Simulation summary

compound; space group; system; observed; functional; remark; electron affinity (EA) [eV]
orthorhombic ordered WSe0.5Te1.5; Pmc21, #26; two-dimensional crystal, 2 layers; -; rVV10; doubtful; 3.7
monoclinic ordered In0.2Al0.8As0.6Sb0.4; Cm, #8; (010)-oriented surface, 8.4 Å film; -; MS-B86bl; -; 4.0
MgCdS2; Pmc21; (010) surface, 21.1 Å film; -; HSE06; -; 3.8
monoclinic PtLa2MgO6; P21/c, #14; (010)-oriented surface, 11.3 Å film; -; LDA; -; 4.9
trigonal Cu2SrSe2; P-3m1, #164; (11-20)-oriented surface, 8.2 Å film; -; HISS; -; 2.4
orthorhombic ZnSe (zinc selenide); Pmmn, #59; (100)-oriented surface, 4.0 Å film; ZnSe (F-43m): electron affinity 4.09 eV (approximate value); HSE03; -; 3.3
orthorhombic GaInSe3; Cmc21, #36; two-dimensional crystal, 2 layers; -; HSE06+D3(BJ); -; 4.7
cubic CeCs2I6; Fm-3m, #225; (111)-oriented surface, 13.6 Å film; -; PBEsol; -; 4.9
NaTaN2; I-42d; (110) surface, 11.3 Å film; -; r2SCAN+D3(BJ)-ATM; -; 2.7
tetragonal MgK2GeSe4; I-42m, #121; (100)-oriented surface, 11.9 Å film; -; TM; -; 3.4
rhombohedral Sc6TeO12; R-3, #148; (10-11)-oriented surface, 11.8 Å film; -; HSE06; -; 2.5
chalcopyrite CuBSe2; I-42d, #122; (110)-oriented surface, 7.4 Å film; -; r2SCAN; -; 3.9
AuAgCa2As2; -; (11-20)-cut slab, about 9 Å thick, with Cu for the outermost Ag; -; r2SCAN; -; 3.4
hexagonal Zn3S2Te; P63mc, #186; (10-10)-oriented surface, 10.3 Å film; -; optPBE-vdW; -; 4.4
tetragonal ordered MgS0.5Se0.5; I-42d, #122; (110)-oriented surface, 8.2 Å film; -; HISS; -; 2.9
monoclinic InSbS; C2/m, #12; two-dimensional crystal, 4 layers; -; mTASK; -; 2.9
orthorhombic CdBeSe2; Pmc21, #26; (110)-oriented surface, 13.5 Å film; -; PBEsol; -; 3.9
tetragonal CdCu2SiS4; I-42m, #121; (100)-oriented surface, 8.1 Å film; -; r2SCAN+SOC; -; 5.4
orthorhombic LaI3 (lanthanum iodide); Cmcm, #63; two-dimensional crystal, 3 layers; -; r2SCAN+D3(BJ); -; 3.9
orthorhombic BeRbCl3; Cmc21, #36; (010)-oriented surface, 13.7 Å film; -; r2SCAN; -; 1.2
At (astatine); -; substitutional Te impurity (Te_At) in a sheet, 1 in 32; -; r2SCAN; -; 5.7
Cd4SSe2Te; I-42m; (100) surface, 12.2 Å film; -; HISS; doubtful: the cell's symmetry or starting geometry may have kept it from a lower structure; 3.9
geikielite (magnesium titanate); -; (10-11)-oriented surface, 16.7 Å film; -; r2SCAN; -; 2.7
cubic Sr2NF (strontium nitride fluoride); Fd-3m, #227; (001)-oriented surface, 5.3 Å film; -; vdW-DF2; -; 2.6
monoclinic ScY2LaO6; Cm, #8; (010)-oriented surface, 3.7 Å film; -; PBEsol; -; 1.5
Ga3AlAs2Sb2; Cm; (010) surface, 8.4 Å film; -; r2SCAN; -; 3.9
tetragonal Rb4OBr2; I4/mmm, #139; (100)-oriented surface, 10.8 Å film; -; PBEsol+D3; -; 1.1
YAlO3 (yttrium orthoaluminate); -; (010)-cut slab, about 11 Å thick (on the ordered crystal's own axes); -; HSE06; -; 1.9
rhombohedral AlPrH6; R-3m, #166; (11-20)-oriented surface, 6.3 Å film; -; HSE03; -; 3.0
Cu2CdSiS2Te2; Fmm2; (110) surface, 11.5 Å film; -; PBEsol; -; 4.2
monoclinic WCs2O2F4; C2/m, #12; (010)-oriented surface, 6.1 Å film; -; PBEsol; -; 2.7
Sr2In2O5; C2/m; (100) surface, 19.2 Å film; -; r2SCAN+rVV10; -; 2.3